Calculated properties

compound  symmetry  case  functional  remark  result
SiO2(101) surface in the α-cristobalite phase with a silanol number of 4.9 OH/nm² (single silanols)  -  etch step (*O)3Si(CH3) + H2O(g) → (*O)2Si(CH3)(OH) + *OH (H2O breaking the Si-O back bond), A_cell = 1.63 nm²  HSE06-D3(BJ)//r2SCAN+rVV10  not checked against measurements  adsorption energy E_ads before reaction (negative = exothermic) -0.71 eV
orthorhombic (Pca2_1) Hf0.5Zr0.5O2(001) ferroelectric capacitor with W(110) electrodes at zero bias  -  8 cation planes thick, ordered alloy, bcc W strained to fit the film, abrupt single-domain model, polarization counted from cubic fluorite, with La in place of all the outermost cations and 1/2 O removed for each outermost cation at its top interface, at the bottom electrode  LDA on r2SCAN+rVV10 geometries  the same calculation in r2SCAN+rVV10 missed its lab check; includes any change in the interface's bonding  electron barrier change ΔΦ_n upon polarization switching (away from the electrode minus toward it) -0.44 eV
Ru  P63/mmc, #194  defect pair formed by two off-centre F-on-Ru substitutionals, 96-site supercell, inequivalent F pair at 2.34 Å on lattice sites 2.65 Å apart, no neighbours of the host in common, 2 and 3 Ru neighbours  r2SCAN  -  F displacement from the ideal lattice site (smaller of 2 distinct values) 0.79 Å; longest of the 2 different F off-centering distances d_off 1.02 Å
zinc-blende InP  -  H interstitial paired with B on the In site, charge 0, spin 1/2, about C3v symmetry, nucleus: P with 1 H at 1.94 Å and 3 In at 2.54 Å, with the most spin  DD-PBE0 on HSE06 geometries  this charge is never the stable one; the isotropic part lacks core polarization  isotropic ³¹P hyperfine coupling constant 394 MHz; b(³¹P) (A∥ = a + 2b) 187 MHz
h-BN  P63/mmc, #194  N on the B site paired with C on the B site, at the measured lattice, charge 0, C1 symmetry, atom: the defect's N, with 2 N as neighbours  r2SCAN  -  N–N–N angle 114 °
Al3Lu  Pm-3m, #221  added Cl atom, Al-site kick-out, with the displaced Al kept in the cell  r2SCAN  a host atom left its site as it relaxed  relaxation volume in a 216-site supercell 32.6 Å3; nearest defect atom–Al distance 2.76 Å
wet-etch step in which HF and H3O⁺ in water jointly break the Ti-O bond of the TiO2 cluster model Ti(OH)F2-OTi(OH)3  -  3 extra explicit H2O, [preassociated etchant] = 1 M, via initial coordination of the entering group to the metal  LC-ωPBE-D3(BJ)/SMD//B3LYP-D4  this method missed its lab check; the change with temperature is unreliable; the metal has fewer neighbors than in many solids, so may react far more easily than its film; the metal may hold too few waters; ωB97M-V's barriers on metals are below measured ones; forms with a further bridge, which can be much lower, were left out  log10 k (Eyring, per bond, k in s⁻¹, 80 °C, 1 M preassociated etchant) 4.7
4H-CSi  -  F interstitial paired with Mg on the Si site, 4H polytype, charge +1, spin 1, on the quasi-cubic site of Si, about Cs symmetry, nucleus: Si with 4 C at 1.85 to 1.95 Å and 1 Mg at 2.58 Å, 1.87 Å from the atom with the most spin, mean of 2 alike  r2SCAN on HSE06 geometries  the isotropic part lacks core polarization  ²⁹Si a_iso 12.8 MHz; axial spin-dipolar term b of the ²⁹Si A-tensor (A∥ = a_iso + 2b) -0.55 MHz
shorted capacitor of polar (Pca21) Hf0.5Zr0.5O2 (001) on Ti-ended TiN(111) and under Ta-ended TaN(111)  -  8 cation planes thick, ordered alloy, rock-salt TiN and rock-salt TaN strained to fit the film, abrupt single-domain model, polarization counted from cubic fluorite, polarized toward the top interface  HSE06 band edges on the r2SCAN+rVV10 line-up  this method missed its lab check  electron SBH at the interface on the tail side of the polarization vector 1.44 eV; n-type Schottky barrier with polarisation pointing towards the interface 2.22 eV; hole Schottky barrier height with polarization pointing away from the interface 4.34 eV; Schottky barrier for holes Φ_Bp (P toward the contact) 3.56 eV
thermal ALD of Ni2Si on Ni-terminated δ-Ni2Si(100) (axes b < a < c) from Ni(CO)4, then SiH2I2  -  doses: 10 Pa for 2 s then 100 Pa for 10 s, with 5 s purges  a mean-field microkinetic model on optB88-vdW//rev-vdW-DF2 (worse than guessing on published processes)  this model missed its lab check; growth from the precursor alone may be false; the model has no sink for the precursor's carbon, so any that stays limits growth; some by-products' volatility is assumed; saturation is unsure, as dense layers rebuild the surface; unlimited, CVD-like growth from an endless supply of gas, off the film's composition, with solid SiO2 favoured  net growth per cycle of nickel at a deposition temperature of 100 °C 5700 atoms/nm²; net growth per cycle of silicon at a deposition temperature of 100 °C 12000 atoms/nm²
Ge(110), with one H on each top Ge atom  -  etch step (*Ge)(*GeH)2Ge• + CF3I(g) → (*Ge)(*GeH)2GeI + CF3(g) (the dangling bond taking I from CF3I), 1.36 nm² cell  r2SCAN+rVV10  -  zero-point energy correction to the adsorption energy prior to reaction 0.01 eV; zero-point vibrational energy (ZPVE) correction to the reaction energy, with reactants and products at infinite separation -0.02 eV
wurtzite OZn  P63mc, #186  Na on the Zn site paired with Na on the Zn site, charge -1, spin 1/2, about Cs symmetry, nucleus: Zn with 4 O at 1.92 to 1.99 Å, 3.08 Å from the atom with the most spin  HSE06  -  eQV_zz/h (⁶⁷Zn) -9.07 MHz; quadrupole asymmetry parameter 0.10; Voronoi spin population of the atom -0.002 electrons; s contribution to the site's PAW-sphere spin magnetisation -0.001 electrons; l = 1 component of the spin population in the atom's PAW sphere -0.001 electrons
beta-Ga2O3  C2/m  Ir on Ga's site, octahedral Ga site, neutral, 1e20 defects/cm³  PBEsol (partly with r2SCAN force constants) + T-matrix and Boltzmann transport  the same calculation in r2SCAN missed its lab check; the longest shear waves are probably too slow  mean phonon-defect scattering rate τ⁻¹ at 1 THz from the mass perturbation V_M alone 0.35 ns⁻¹
the gas-phase dissociative ionization e⁻ + MgCp(iPr) → Mg(iPr)⁺ + Cp + 2 e⁻  -  -  ωB97M-V//ωB97X-D3(BJ)  not checked against measurements  thermodynamic energy threshold E_thr at 0 K 9.86 eV
V_As carrying 2 extra F atoms near the Al2O3 interface with cation-terminated In0.5Ga0.5As(001)  -  2.0 Å inside In0.5Ga0.5As from interface 1, the cation-terminated top In0.5Ga0.5As (001) surface capped by Al2O3  TASK  one site in one model; shallow levels aren't counted  equilibrium charge state with E_F = E_VBM of In0.5Ga0.5As 1 e; charge state with the lowest formation energy for E_F at the CBM of In0.5Ga0.5As -1 e
single layer PbGeS2 of SnS type (upper: Ge and S, lower: Pb and S)  -  optimized from a polar starting geometry  r2SCAN+rVV10  not checked against measurements; another form is lower than the polar one  effective charge from the dipole moment per metal atom divided by its polar displacement 4.2 e